Task: estimate the GGA-PBEsol result for Ge3Si3N8 (space group P-6) (-1.5% biaxial strain in the (0001) plane).
Answer: out-of-plane strain normal to (0001) 0.690 %

Q: What does WC give for CoNi2Al2 (space group I4/mmm) (remark: doubtful: it includes the strain energy of another functional's geometry)?
A: The E_f is -0.51 eV/atom.

Task: estimate the GGA-PBEsol result for CoAl (space group R-3m).
Answer: electronic density of states near the Fermi level (within about 0.2 eV) 0.899 states/eV per atom, mean Fermi speed 3.453 10⁵ m/s, spin polarization near EF -26.83 %, largest on-site spin moment 0.654 μB and total energy with respect to the CsCl structure type 376.9 meV atom⁻¹

Task: estimate the GGA-PBEsol result for HfRu2IrO8 (space group Pmmm) (remark: doubtful: it includes the strain energy of another functional's geometry).
Answer: E_f -1.56 eV/atom

Task: estimate the PET-OMAD-S (machine-learned potential) result for TaVS5 (space group I4mm) (remark: without LO-TO splitting).
Answer: highest phonon wavenumber at q = 0 (without LO–TO splitting) 512 1/cm

Task: estimate the HSE06@PBE result for MoSeS (space group P-3m1) (-1.6% biaxial strain in the (0001) plane).
Answer: calculated direct band gap 1.414 eV

Q: What does PW91 give for PbSrF4 (space group R-3m)?
A: The volume per atom is 17.2 Å3/atom.

Q: What does optB86b-vdW give for perovskite-type Mn4C ((111) in-plane biaxial strain of -1%) (remark: doubtful)?
A: The volume per atom is 10.4 Å3/atom.

Q: What does GGA-PBE give for Ba2Al4AsP3 (space group P2_1)?
A: The length of lattice vector a is 7.423 Å, the lattice parameter b is 9.858 Å, the c is 7.592 Å, the theoretical density is 3.638 g/cm3, the mean distance to the closest neighbouring atom is 2.595 Å and the β angle of the conventional unit cell is 115.2 °.

Task: estimate the revPBE result for NiMn2Zn (space group P4/mmm).
Answer: volume per atom 13.4 Å3/atom

Q: What does LDA give for NiBNP (space group P-6m2) ((0001) in-plane biaxial strain of +2.4%)?
A: The electronic density of states near the Fermi level (within about 0.2 eV) is 0.574 states/eV per atom, the strain energy is 26.14 meV atom⁻¹ and the average in-plane stress (σxx + σyy)/2 (tensile > 0) is 13.30 GPa.

Task: estimate the GGA-PBEsol result for Ga3P2As (space group P3m1) (at 4 GPa) (remark: without LO-TO splitting).
Answer: highest phonon wavenumber at q = 0 (without LO–TO splitting) 386 1/cm

Q: What does PET-OMat-S (machine-learned potential) give for FeCo3 (space group P4/mmm) (-1% biaxial strain in the (100) plane)?
A: The strain energy is 2.275 meV atom⁻¹ and the average in-plane stress (σxx + σyy)/2 (tensile > 0) is -3.292 GPa.

Q: What does r²SCAN give for RhPt2Ni (space group P3m1)?
A: The volume per atom is 14.1 Å3/atom.

Q: What does GGA-PBE give for Ta4NbWCN5 (space group Pm) (uniaxially strained by +2.25% along [010])?
A: The first-shell W bond distance (max.) is 2.021 Å and the mean ε_trans is -0.447 %.

Q: What does GGA-PBE give for MgAu4S6 (space group R-3m)?
A: The E_f is -0.19 eV/atom.

Task: estimate the r²SCAN result for Si3CGe2 (space group Cm) (+2% biaxial strain in the (010) plane, other dimensions held).
Answer: electronic density of states near the Fermi level (within about 0.4 eV) 0.113 states/eV per atom

Q: What does WC give for MnBr2 (space group C2/m) (at 1.5 GPa)?
A: The net magnetization is 0.00 μB per atom.

Task: estimate the SevenNet-l3i5 (machine-learned potential) result for K2TaNbO6 (space group R3m).
Answer: volume per atom 13.4 Å3/atom

Q: What does GGA-PBE give for InBSb2 (space group P3m1)?
A: The volume per atom is 27.0 Å3/atom.

Task: estimate the WC result for HfSi3C2Ge2 (space group P3m1) (remark: doubtful: it includes the strain energy of another functional's geometry).
Answer: E_f 0.12 eV/atom

Q: What does PET-OMat-S+D3(BJ) (machine-learned potential) give for CdI2-type HfSe2 (at 2 GPa)?
A: The lowest optical phonon frequency at Γ (imaginary shown as negative) is 95.39 1/cm.

Q: What does PET-OMAD-S (machine-learned potential) give for Ge2C (space group Imma)?
A: The E_f is 0.51 eV/atom.

Task: estimate the LDA result for La2Ag4AlGa (space group R-3m) (remark: doubtful).
Answer: c 23.89 Å